Simulation summary

We ran r2SCAN meta-GGA on Ba on Hf's site next to interstitial Li in monoclinic HfO2 (P21/c) (charge -1) (remark: such values missed their lab check) and found that its initial-state ΔE_B(O 1s) w.r.t. perfect crystal (one atom at r = 3.2 Å from defect center, higher-valued of 2 site types at this r) is -0.61 eV, its initial-state O 1s core-level binding energy shift relative to the pristine crystal for an atom 3.4 Å from the defect center is 0.00 eV, its initial-state O 1s core-level binding energy shift relative to the pristine crystal for an atom 3.9 Å from the defect center is -0.89 eV, its initial-state O 1s core-level binding energy shift relative to the pristine crystal for an atom 4.0 Å from the defect center is -0.66 eV, its initial-state O 1s core-level binding energy shift relative to the pristine crystal for an atom 4.1 Å from the defect center is -0.10 eV and its initial-state O 1s core-level binding energy shift relative to the pristine crystal for an atom 4.5 Å from the defect center is -0.68 eV.